DFT results

GGA-PBEsol run on In4GaTe3Se2 (R3m), (010) face, t_film = 4.2 Å finished: specific surface energy = 0.23 J m⁻²
PET-OMAD-S (machine-learned potential) run on GaAl2PAs2 (Immm), (001) surface, 5.7 Å film finished: specific surface energy = 0.88 J m⁻²
PET-OMat-S (machine-learned potential) run on WCo2Ni intermetallic (I4/mmm), (100) face, t_film = 7.2 Å finished: specific surface energy = 2.94 J m⁻²
MACE-MPA-0 (machine-learned potential) run on iron antimonide FeSb2 (Pnnm), (010) face, t_film = 6.4 Å finished: specific surface energy = 0.85 J m⁻²
r²SCAN run on HfZrMoIr intermetallic (F-43m), (110) face, t_film = 4.6 Å finished: specific surface energy = 2.25 J m⁻²
r²SCAN run on TaNi2P2 (P-3m1), (10-11) surface, 13.8 Å film finished: specific surface energy = 1.10 J m⁻²
GGA-PBEsol run on La3GeS2 (P-3m1), (11-20) surface, 8.5 Å film finished: specific surface energy = 1.11 J m⁻²
SevenNet-l3i5 (machine-learned potential) run on U2N2Te (I4/mmm), (101) face, t_film = 7.3 Å finished: specific surface energy = 0.97 J m⁻²
EAM (force field) run on TiPt intermetallic (Pnma), (010) face, t_film = 8.9 Å finished: specific surface energy = 1.68 J m⁻²
PET-OMAD-S (machine-learned potential) run on Ga5P2Sb3 (Imm2), (100) face, t_film = 8.3 Å finished: specific surface energy = 0.57 J m⁻²
GGA-PBEsol run on Ru3RhAl4 (P4/mmm), (110) surface, 4.2 Å film finished: specific surface energy = 2.62 J m⁻²
r2SCAN+rVV10 run on strontium palladium telluride SrPdTe (I4_1md), (110) face, t_film = 9.4 Å finished: specific surface energy = 0.71 J m⁻²
HSE run on LaPdAuAg (R3m), (11-20) surface, 9.2 Å film (remark: doubtful: it includes the strain energy of another functional's geometry) finished: specific surface energy = 0.94 J m⁻²
GGA-PBEsol run on Nb6Mo5Rh intermetallic (Immm), (001) face, t_film = 13.5 Å finished: specific surface energy = 3.04 J m⁻²
r²SCAN run on BaSr2Cu intermetallic (R-3m), (11-20) face, t_film = 10.9 Å finished: specific surface energy = 0.47 J m⁻²
GGA-PBEsol run on VMo2 intermetallic (I4/mmm), (001) face, t_film = 9.2 Å finished: specific surface energy = 3.92 J m⁻²